Computed values

Task: estimate the DFT-PBEsol result for Co4NiCu3 in R-3m (+1% biaxial strain in the (10-10) plane, other dimensions held) (remark: doubtful).
Answer: energy relative to the unstrained cell 2.892 meV/atom

Task: estimate the hybrid DFT (HSE06) result for AuIn in Pnma ([100] axis strained uniaxially by +3.6%) (remark: doubtful).
Answer: energy relative to the unstrained cell 2.845 meV/atom

Task: estimate the DFT (r2SCAN) result for Ba$_{3}$Sn$_{5}$ in Cmcm (+1% (001) biaxial strain).
Answer: energy relative to the unstrained cell 1.184 meV/atom and mean in-plane stress, positive in tension 0.645 GPa

Task: estimate the PET-OMat-S (machine-learned potential) result for TiCr$_{5}$Ga$_{2}$ in P$\bar{4}$m2 (ε = +3% along [100], all other strain components zero).
Answer: energy relative to the unstrained cell 9.125 meV/atom and uniaxial stress, positive in tension 7.303 GPa

Task: estimate the r2SCAN+D3(BJ) result for CI4 in I-42m (-0.8% uniaxial strain along [110]).
Answer: energy relative to the unstrained cell 0.116 meV/atom and uniaxial stress, positive in tension -0.093 GPa

Task: estimate the PET-OMat-S (machine-learned potential) result for L21 Co$_{2}$FeAl (+2.4% (110) biaxial strain).
Answer: energy relative to the unstrained cell 15.34 meV/atom and mean in-plane stress, positive in tension 8.436 GPa

Q: What does MACE-MPA-0 (machine-learned potential) give for Ir$_{3}$Pt$_{2}$Al$_{5}$ in P4/mmm ((001) biaxial strain, ε$_{∥}$ = +2%, ε$_{⊥}$ = 0)?
A: The energy relative to the unstrained cell is 16.41 meV/atom and the mean in-plane stress, positive in tension is 8.746 GPa.

Task: estimate the PET-OMAD-S (machine-learned potential) result for Zr$_{2}$IrRu$_{3}$ in R$\bar{3}$m (+0.75% (0001) biaxial strain).
Answer: energy relative to the unstrained cell 2.083 meV/atom and mean in-plane stress, positive in tension 2.684 GPa

Q: What does mBEEF give for Bi$_{8}$Te$_{3}$ in R$\bar{3}$m (-1% (0001) biaxial strain)?
A: The energy relative to the unstrained cell is 1.554 meV/atom and the mean in-plane stress, positive in tension is -0.736 GPa.

Q: What does PET-OMat-S+D3(BJ) (machine-learned potential) give for InGaAl2P2SbAs in Cm (-3% biaxial strain in the (010) plane)?
A: The energy relative to the unstrained cell is 15.13 meV/atom and the mean in-plane stress, positive in tension is -3.348 GPa.

Q: What does DFT (r2SCAN) give for AgGa$_{2}$PSe$_{2}$ in I$\bar{4}$m2 (+0.5% (001) biaxial strain)?
A: The energy relative to the unstrained cell is 0.277 meV/atom and the mean in-plane stress, positive in tension is 0.440 GPa.

Task: estimate the PET-OMAD-S (machine-learned potential) result for Y$_{3}$ScGa$_{2}$Se$_{6}$ in Cm (+1.6% (100) biaxial strain).
Answer: energy relative to the unstrained cell 3.539 meV/atom and mean in-plane stress, positive in tension 1.489 GPa